Calculated properties

Task: estimate the PBEsol result for the band of the torsion of OH bonded to Si (mixed with the bend of MoH bonded to two N and O; the highest in wavenumber of 3 such; one mode per cell) at the reacting site after the step O-Mo(NMe2)3* → O-MoH(NMe2)2* + MeN=CH2 (earlier: Mo(NMe2)4 binds at O-H and loses NMe2 as HNMe2) on α-cristobalite SiO2(101) with 4.9 single silanols per nm² (1.6 nm² cell) (remark: not checked against measurements; the product may have lower forms).
Answer: IR intensity per cell with the field normal to the surface 10 km/mol